Computed values

We ran r²SCAN on r²SCAN+rVV10 geometries on an N atom (in C2H6N; bonded to 2 C, and to 2 W of the surface) of the adsorbed product of the step SiMe3(NMe2) → SiMe3* + NMe2* on pristine W(110) (coverage 0.88 × 10¹⁴ cm⁻²) (remark: the product may have lower forms) and found that its N Bader charge (ground state) is -1.23 e, its N Bader charge (core-hole state, incl. hole charge) is -1.21 e and its adsorbate Bader electron gain in the core-hole state (overstates charge transfer) is 0.57.

When O2 on am-Al2O3 with a surface OH concentration of 7.2×10¹⁴ cm⁻² (0.90 intact molecules per nm²) is calculated with rev-vdW-DF2//r²SCAN+rVV10 (remark: not checked against measurements; one small patch, and a learned potential made the glass; the surface is metastable, as it has a lower form), the adsorption energy (negative if bound) is -0.13 eV.

We ran RPBE//rev-vdW-DF2 on Ru(C2H5)Cp(CO)2 adsorbed on Ru(10-15) precovered with 5.9 O per nm² (slab area 1.69 × 10⁻¹⁴ cm² per cell) (remark: the same calculation in rev-vdW-DF2 missed its lab check on clean surfaces; the layer rearranges into a higher form than its reference, and a lower one may exist; the search may have missed a lower arrangement of the layer) and found that its adsorption energy E_ads (negative = bound) is 0.27 eV and its change in adsorption energy relative to the clean surface (positive = weaker binding) is 0.96 eV.

We ran scalar-relativistic CCSD(T) on an isolated pair of neutral Al and Co atoms (lowest electronic state found, head-on collision, by centre-of-mass energy) (remark: not checked against measurements) and found that its r_min(E = 3 eV) is 1.571 Å, its r_min(E = 10 eV) is 1.361 Å, its r_min(E = 100 eV) is 0.876 Å, its r_min(E = 300 eV) is 0.660 Å, its r_min(E = 1000 eV) is 0.4422 Å and its r_min(E = 3000 eV) is 0.2927 Å.

When the (V_{Rh}–Sn_{Rh}) defect complex in fcc metallic rhodium (at the global minimum of its migration energy profile) is calculated with RPBE (remark: the same calculation in PBEsol missed its lab check), the lowest principal elastic dipole moment (positive sign: defect expands the lattice) is -0.4 eV, the intermediate eigenvalue of the elastic dipole tensor (positive for lattice expansion) is 1.8 eV and the maximum eigenvalue of the elastic dipole tensor Pij (positive = expansive) is 2.6 eV.

We ran HSE06 on r²SCAN+rVV10 geometries on brookite TiO2 with 3 Sn for Ti in 8 formula units (one quasi-random cell, stress-free, space group P1) (remark: not checked against measurements; the brookite cell's phonons weren't tested) and found that its calculated band gap Eg is 4.3 eV.

We ran r²SCAN + Boltzmann transport with a constant relaxation time on LaTe2 (space group Pma2) (r2SCAN structure, axes b < a < c) (remark: this method missed its lab check on Hall coefficients for a constant mean free path; without dispersion, so weakly bound layers or chains may lie too far apart; its Fermi surface is small, so slight doping could change this greatly; so anisotropic that a polycrystal's value can lie far from the mean) and found that its ordinary Hall coefficient R0 at 295 K in a weak field parallel to a (negative for electron-like carriers) is -721 ×10⁻¹⁰ m³/C, its initial slope dρ_H/dB of the ordinary Hall resistivity for B ∥ b at 295 K (negative if electron-like) is -357 ×10⁻¹⁰ m³/C, its low-field ordinary Hall coefficient RH at 295 K for B ∥ c is 95.4 ×10⁻¹⁰ m³/C and its ordinary RH at 295 K (low-field limit, directional average, negative if electron-like) is -328 ×10⁻¹⁰ m³/C.

We ran CCSD(T)//ωB97X-D3(BJ) on dissociative electron ionisation of an isolated SbCl molecule into Sb⁺, neutral Cl and 2 outgoing electrons (remark: not checked against measurements; an atom's spin-orbit lowering may be too small) and found that its Eth (thermochemical, 0 K) is 11.69 eV.